DFT results

Cd3Hg3SSe5 (Cm); GW (G0W0 from r²SCAN); computed direct gap E_g,dir 0.434 eV
Na2HCl (P4/mmm); r2SCAN (remark: doubtful); m_e* 0.45 mₑ
C5H4N2O3Se2 (P-1), same cell size and shape as C5H4N2O3S2; N12-SX; computed band gap 2.83 eV
In2Al2NP3 (Pmm2); WC (remark: doubtful: it includes the strain energy of another functional's geometry); enthalpy of formation -0.43 eV atom⁻¹
TaW3SSe7 (P3m1), -1.5% [11-20] uniaxial strain; rev-vdW-DF2; volume per atom 20.4 Å3/atom
Mg4CuGa (I422), (110) plane strained biaxially by +0.8%; PBEsol; density of states within about 0.2 eV of the Fermi energy 0.368 states/eV per atom; average of the two in-plane principal stresses (tension taken as positive) 0.802 GPa
NbMo2Se2Te4 (P3m1); BEEF-vdW; volume per atom 26.4 Å3/atom
Cu2In3Bi (Fmm2); r2SCAN; bulk modulus 68 GPa